Formula; Space group; System; Theory; Greatest distance moved by any host atom [angstrom]
Ta2As3P; Cm; neutral N interstitial, 36-atom cell; DFT-PBEsol; 0.391
monoclinic GaN6Sc5; No. 6; neutral gallium interstitial, calculated in a cell of 24 atoms; DFT-r2SCAN; 0.885